{"compound": "vacant Si site near the interface between a SiO₂ overlayer and Si₀.₇₅Ge₀.₂₅(110) constrained to the in-plane lattice of Si", "system": "8.5 Å into the Si0.75Ge0.25 from interface 2, at a site bonded to 1 Ge + 3 Si", "method": "HSE06", "remark": "one site in one model; one charge is only metastable; a nearby site is lower; a lower state of another sort isn't counted; this method missed its lab check", "vertical transition level relative to the valence band maximum of Si₀.₇₅Ge₀.₂₅, q = +1 → 0 [eV]": 0.04, "structural relaxation energy after vertical charging, q = +1 to q = 0 [eV]": 0.31, "configuration-coordinate difference ΔQ between the +1 and 0 charge states [amu^½ Å]": 7.7}
{"compound": "Ge vacancy near the interface of pseudomorphic Si on Si0.75Ge0.25(001)", "system": "2.1 Å into the Si0.75Ge0.25 from interface 1, at a site bonded to 4 Si", "method": "HSE06", "remark": "one site in one model; a nearby site is lower; a lower state of another sort isn't counted; this method missed its lab check", "vertical transition level relative to the valence band maximum of Si₀.₇₅Ge₀.₂₅, q = +1 → 0 [eV]": 0.13, "structural relaxation energy after vertical charging, q = +1 to q = 0 [eV]": 0.10, "configuration-coordinate difference ΔQ between the +1 and 0 charge states [amu^½ Å]": 5.4}